DFT results

Compound; Case; Method; Remark; Result
F-terminated amorphous HfO2 (6.7 F nm⁻²); reaction F* + MoO2Cl2 → MoO2FCl2* (bound by one of its O in the place of that F), surface cell area 1.19 nm²; rev-vdW-DF2//r2SCAN+rVV10; "not checked against measurements; one patch of a glass that a learned potential made; the slab has a lower form"; E(adsorbed products) − E(separated reactants) -0.66 eV
clean Ru(0001); "reaction [C3H3N2]* + Ru(tmm)(CO)3 → [C3H3N2]Ru(tmm)(CO)2* + CO (Ru(tmm)(CO)3 = tricarbonyl(trimethylenemethane)ruthenium) at a full inhibitor layer of imidazole (bound by imidazole → C3H3N2* + ½ H2; 4.4 per nm²), surface cell area 1.57 nm²"; r2SCAN+rVV10; not checked against measurements; E(adsorbed products) − E(separated reactants) 0.20 eV
amorphous Si3N4 with 4.3 NH2 and 4.3 NH per nm²; "reaction Ru(tmm)(CO)3 → Ru(tmm)(CO)2* + CO (Ru(tmm)(CO)3 = tricarbonyl(trimethylenemethane)ruthenium) at a full inhibitor layer of phenol (bound by phenol → C6H5O* + H*; 1.7 per nm²), 1.16 nm² cell"; HSE06-D3(BJ)//r2SCAN+rVV10; "not checked against measurements; its edge-sharing tetrahedra may be unusually reactive; one patch of a glass that a learned potential made; the slab has a lower form"; "E(adsorbed products) − E(separated reactants) 0.23 eV; overall energy change of reaction from isolated reactants to isolated products 0.35 eV"
H-capped germanium (100)-(2×1) surface, one H on each atom of the dimers; reaction Ge-H* + Si2H6 → Ge-SiH2(SiH3)* + H2, surface cell area 1.28 nm²; rev-vdW-DF2//r2SCAN+rVV10; "not checked against measurements; other bonds change too"; "E(adsorbed products) − E(separated reactants) -0.51 eV; overall energy change of reaction from isolated reactants to isolated products -0.47 eV; desorption energy E_des of the gas-phase product 0.04 eV"
hydroxylated monoclinic ZrO2(-111), with 4.5 bridging OH per nm², carrying the product of Ru(C6H6)(chd) → Ru(C6H6)* + chd; reaction Ru(C6H6)* + H2 → RuH(C6H6·H)*, 1.33 nm² cell; r2SCAN+rVV10; "not checked against measurements; the path runs on past a lower product"; E(adsorbed products) − E(separated reactants) -0.04 eV
clean TiN (100) facet; "reaction TiBr4 → TiBr3* + Br* at a full inhibitor layer of butanethiol (bound by BuSH → C4H9S* + ½ H2; 5.6 per nm²), less one molecule per cell,, surface cell area 1.78 nm²"; r2SCAN+rVV10; "not checked against measurements; other bonds change too; the inhibitors move aside, over an unknown barrier; the reference layer relaxed to a lower form"; E(adsorbed products) − E(separated reactants) -0.71 eV
NH2/H-terminated Si(100)-(2×1) (one of each per dimer, all NH2 on the same side of the dimer row); "reaction Si-H* + Ru(tmm)(CO)3 → Si-Ru(CO)3(tmm·H)* (Ru(tmm)(CO)3 = tricarbonyl(trimethylenemethane)ruthenium) at a full inhibitor layer of butanethiol (bound by BuSH + NH2* → C4H9S* + NH3; 3.4 per nm²), less one molecule per cell,, surface cell area 1.18 nm²"; HSE06-D3(BJ)//r2SCAN+rVV10; not checked against measurements; E(adsorbed products) − E(separated reactants) -0.27 eV
clean W(110); "reaction AlMe2(OiPr) → AlC4H10O* + CH3* (AlMe2(OiPr) = isopropoxodimethylaluminium) at a full inhibitor layer of butanethiol (bound by BuSH → C4H9S* + ½ H2; 6.1 per nm²), less one molecule per cell,, surface cell area 1.48 nm²"; rev-vdW-DF2//r2SCAN+rVV10; "not checked against measurements; the inhibitors move aside, over an unknown barrier; the reference layer relaxed to a lower form"; E(adsorbed products) − E(separated reactants) -0.24 eV
bare Cu(111); "reaction Hf(OiPr)4 → C12H27HfO4* + H* (by C-H scission; Hf(OiPr)4 = tetraisopropoxohafnium) at a full inhibitor layer of acetic acid (bound by AcOH → C2H3O2* + ½ H2; 6.7 per nm²), 1.48 nm² cell"; r2SCAN+rVV10; "not checked against measurements; a product has no bond to the surface, and might desorb; the inhibitors move aside, over an unknown barrier"; E(adsorbed products) − E(separated reactants) 1.23 eV
4H-SiC(0001), with one OH on each top Si atom; reaction O-H* + RuCp2 → O-Ru(C5H5)* + CpH (RuCp2 = bis(cyclopentadienyl)ruthenium), 0.98 nm² cell; optB88-vdW//r2SCAN+rVV10; "not checked against measurements; on the hexagonally stacked one of this polytype's two terraces"; "E(adsorbed products) − E(separated reactants) 0.90 eV; overall energy change of reaction from isolated reactants to isolated products 1.37 eV; desorption energy E_des of the gas-phase product 0.47 eV"
clean Mo(110); "reaction AlCl3 → AlCl3* (between the inhibitors) at a full inhibitor layer of butanethiol (bound by BuSH → C4H9S* + ½ H2; 5.9 per nm²), less one molecule per cell,, surface cell area 1.54 nm²"; rev-vdW-DF2//r2SCAN+rVV10; not checked against measurements; E(adsorbed products) − E(separated reactants) -1.88 eV
alpha-cristobalite SiO2(101) with 4.9 surface Si-H sites/nm²; reaction Si-H* + Mo(PhEt)2 → Si-Mo(PhEt)(PhEt·H)* (Mo(PhEt)2 = bis(ethylbenzene)molybdenum), surface cell area 1.63 nm²; HSE06-D3(BJ)//r2SCAN+rVV10 with a ωB97M-V cluster correction; "not checked against measurements; the path runs on past a lower product"; E(adsorbed products) − E(separated reactants) 0.71 eV
amorphous MoO3 with 4.1 OH per nm² (a model of molybdenum's native oxide); "reaction [C2H5O]* + Ru(tmm)(CO)3 → [C2H5O]Ru(tmm)(CO)2* + CO (Ru(tmm)(CO)3 = tricarbonyl(trimethylenemethane)ruthenium) at a full inhibitor layer of ethanol (bound by EtOH + OH* → C2H5O* + H2O; 3.4 per nm²), 1.46 nm² cell"; optB88-vdW//r2SCAN+rVV10; "not checked against measurements; a structure isn't fully relaxed; one patch of a glass that a learned potential made"; E(adsorbed products) − E(separated reactants) 0.89 eV
clean NiAl (110) facet; "reaction MoO2Cl2 → MoOCl2* + O* at a full inhibitor layer of aniline (bound by aniline → C6H6N* + ½ H2; 4.3 per nm²), surface cell area 0.92 nm²"; rev-vdW-DF2//r2SCAN+rVV10; "not checked against measurements; the inhibitors move aside, over an unknown barrier"; E(adsorbed products) − E(separated reactants) -0.90 eV
wurtzite CoO(0001) with 5.7 bridging OH per nm² (a model of cobalt's native oxide), carrying the product of Mo(CO)6 → Mo(CO)5* + CO; reaction Mo(CO)5* + H2 → Mo(CO)4(H2)* + CO, surface cell area 1.40 nm²; r2SCAN+rVV10; not checked against measurements; "E(adsorbed products) − E(separated reactants) 0.34 eV; overall energy change of reaction from isolated reactants to isolated products 1.13 eV; desorption energy E_des of the gas-phase product 0.79 eV"
clean Rh(111); reaction Hf(NMe2)4 → Hf(NMe2)3* + NMe2* (Hf(NMe2)4 = tetrakis(dimethylamido)hafnium), surface cell area 0.99 nm²; optB88-vdW//r2SCAN+rVV10; "not checked against measurements; its electronic state is in doubt; r2SCAN+rVV10's magnetism here may be an artefact"; E(adsorbed products) − E(separated reactants) -2.64 eV
a-InGaZnO4 with a surface OH coverage of 6.9 per nm²; "reaction [C6H5N]H* + Ru(EtCp)2 → [C6H5N]Ru(EtCp)* + EtCpH (Ru(EtCp)2 = bis(ethylcyclopentadienyl)ruthenium) at a full inhibitor layer of aniline (bound by aniline + OH* → C6H6N* + H2O; 4.3 per nm²), less one molecule per cell,, surface cell area 1.16 nm²"; r2SCAN+rVV10; "not checked against measurements; one patch of a glass that a learned potential made; the slab has a lower form"; "E(adsorbed products) − E(separated reactants) 2.36 eV; overall energy change of reaction from isolated reactants to isolated products 2.62 eV"
product state of O-H* + Ru(cymene)(chd) → O-Ru(cymene)(chd·H)* on amorphous Ta2O5 with 4.7 OH per nm²; reaction Ru(cymene)(chd·H)* + H2 → Ru(chd·H)(H2)* + cymene (with the co-reactant's H-H bond parted), surface cell area 1.27 nm²; optB88-vdW//r2SCAN+rVV10; "not checked against measurements; one patch of a glass that a learned potential made; the slab has a lower form"; "E(adsorbed products) − E(separated reactants) -0.03 eV; overall energy change of reaction from isolated reactants to isolated products 1.23 eV; desorption energy E_des of the gas-phase product 1.26 eV"
H-terminated Si0.5Ge0.5(100)-(2×1) (one H per dimer atom); reaction Si-H* + MoOCl4 → Si-Cl* + MoHOCl3, surface cell area 1.22 nm²; HSE06-D3(BJ)//r2SCAN+rVV10 with a ωB97M-V cluster correction; "not checked against measurements; one random arrangement of the alloy"; overall energy change of reaction from isolated reactants to isolated products -0.55 eV
clean Co(0001); reaction Hf(NEtMe)4 → Hf(NEtMe)3* + NEtMe* (Hf(NEtMe)4 = tetrakis(ethylmethylamido)hafnium), surface cell area 1.47 nm²; rev-vdW-DF2//r2SCAN+rVV10; not checked against measurements; energy change from isolated reactants to adsorbed products, surface annealed -2.57 eV
amorphous WO3 with 4.1 OH per nm² (a model of tungsten's native oxide), carrying the product of O-H* + Ru(dmpd)2 → O-Ru(dmpd)* + Hdmpd; reaction Ru(dmpd)* + H2 → RuH* + Hdmpd, surface cell area 1.46 nm²; optB88-vdW//r2SCAN+rVV10; "not checked against measurements; a structure isn't fully relaxed; one patch of a glass that a learned potential made; the precursor's own reaction is doubtful"; "overall energy change of reaction from isolated reactants to isolated products 3.39 eV; desorption energy E_des of the gas-phase product 3.63 eV"